At the CHGNet 0.3.0 (machine-learned potential) level, Ni2In3 in No. 164 (+2.4% strain applied along the [0001] axis) shows an E_strain of 2.529 meV atom⁻¹ and a stress along the uniaxial loading direction (positive for tension) of 1.694 GPa.

At the PBEsol level, Mn3CoGa4 in No. 123 (+2% biaxial strain parallel to (110)) (remark: doubtful) shows an E_strain of 6.679 meV atom⁻¹.

According to PBEsol, CdZnSnO4 in No. 51 (-1% strain applied along the [001] axis) has an E_strain of 0.508 meV atom⁻¹ and a stress along the uniaxial loading direction (positive for tension) of -1.139 GPa.

According to SOGGA, Ag2CdSnTeS2Se in No. 8 (+1.2% strain applied along the [010] axis) has an E_strain of 0.416 meV atom⁻¹ and a stress along the uniaxial loading direction (positive for tension) of 0.460 GPa.

According to MACE-MPA-0 (machine-learned potential), Hf8NiGe3 in No. 89 ([100]–[001] shear strain: +3%) has an E_strain of 4.189 meV atom⁻¹ and a shear stress σs of 2.335 GPa.

At the PBEsol level, VCo5Ga6 in Immm (+2% biaxial strain in the (010) plane) (remark: doubtful) shows an E_strain of 5.030 meV atom⁻¹.

According to CHGNet 0.3.0 (machine-learned potential), fergusonite YNbO4 (-1.5% biaxial strain parallel to (010)) has an E_strain of 4.766 meV atom⁻¹ and a direction-averaged in-plane stress σip (positive for tension) of -4.089 GPa.

According to PET-OMat-S (machine-learned potential), CdZn4S2Se3 in No. 160 (-2.4% biaxial strain parallel to (0001)) has an E_strain of 9.979 meV atom⁻¹ and a direction-averaged in-plane stress σip (positive for tension) of -2.928 GPa.

At the MEAM (force field) level, VNi in No. 123 (-1% strain applied along the [001] axis) shows an E_strain of 1.298 meV atom⁻¹ and a stress along the uniaxial loading direction (positive for tension) of -3.361 GPa.

According to PET-MAD-S 1.6 (machine-learned potential), ilmenite-type ZnGeO3 (-2.25% biaxial strain parallel to (11-20)) has an E_strain of 11.16 meV atom⁻¹ and a direction-averaged in-plane stress σip (positive for tension) of -8.327 GPa.

At the r2SCAN level, scheelite-type ZrGeO4 ([100]–[001] shear strain: +6.75%) shows an E_strain of 11.92 meV atom⁻¹ and a shear stress σs of 5.312 GPa.

At the GAM level, α-CuInSe2 ([001]–[100] shear strain: +3.6%) shows an E_strain of 3.066 meV atom⁻¹ and a shear stress σs of 1.003 GPa.

At the PET-MAD-S 1.6+D3(BJ) (machine-learned potential) level, C11H7N in P21 (+0.75% biaxial strain in the (001) plane) shows an E_strain of 0.049 meV atom⁻¹ and a direction-averaged in-plane stress σip (positive for tension) of 0.127 GPa.

At the CHGNet 0.3.0 (machine-learned potential) level, delafossite ScCuO2 in R-3m (+4.5% biaxial strain in the (0001) plane, other dimensions held) shows an E_strain of 34.06 meV atom⁻¹ and a direction-averaged in-plane stress σip (positive for tension) of 8.756 GPa.

According to PBEsol, NbRuCo4 in No. 216 (-0.75% biaxial strain parallel to (111)) has an E_strain of 2.038 meV atom⁻¹ and a direction-averaged in-plane stress σip (positive for tension) of -3.229 GPa.

According to PET-MAD-S 1.6 (machine-learned potential), Ta2Si in I4/mcm (-1.6% uniaxial strain along [100]) has an E_strain of 3.428 meV atom⁻¹ and a stress along the uniaxial loading direction (positive for tension) of -4.246 GPa.

According to r2SCAN+D3(BJ), CS2 in No. 64 (+3% biaxial strain parallel to (010)) has an E_strain of 1.153 meV atom⁻¹ and a direction-averaged in-plane stress σip (positive for tension) of 0.215 GPa.

According to PET-OMAD-S (machine-learned potential), ordered CdS0.8Se0.2 in No. 160 (-0.5% biaxial strain parallel to (0001)) has an E_strain of 0.396 meV atom⁻¹ and a direction-averaged in-plane stress σip (positive for tension) of -0.486 GPa.

According to PET-MAD-S 1.6 (machine-learned potential), In2Al4P3Sb3 in No. 156 ((0001) biaxial strain, ε∥ = -3%, ε⊥ = 0) has an E_strain of 21.98 meV atom⁻¹ and a direction-averaged in-plane stress σip (positive for tension) of -4.721 GPa.

At the PET-OMat-S (machine-learned potential) level, Au8Ag in No. 139 (+1% strain applied along the [110] axis) shows an E_strain of 0.151 meV atom⁻¹ and a stress along the uniaxial loading direction (positive for tension) of 0.338 GPa.

At the r2SCAN+D3(BJ)-ATM level, C6H9N3S2 in No. 4 ((001) biaxial strain, ε∥ = +2.4%, ε⊥ = 0) shows an E_strain of 0.539 meV atom⁻¹ and a direction-averaged in-plane stress σip (positive for tension) of 0.325 GPa.

At the PET-MAD-S 1.6 (machine-learned potential) level, ZnTa2O6 in C2 (-1.2% biaxial strain in the (001) plane) shows an E_strain of 2.672 meV atom⁻¹ and a direction-averaged in-plane stress σip (positive for tension) of -2.856 GPa.

At the PBEsol level, InGa5P2As4 in No. 6 (+2.4% biaxial strain parallel to (001)) shows an E_strain of 12.18 meV atom⁻¹ and a direction-averaged in-plane stress σip (positive for tension) of 3.436 GPa.

According to PBEsol, Y3Sc3Al2N8 in No. 160 (+1.5% strain applied along the [1-100] axis) has an E_strain of 2.235 meV atom⁻¹ and a stress along the uniaxial loading direction (positive for tension) of 4.039 GPa.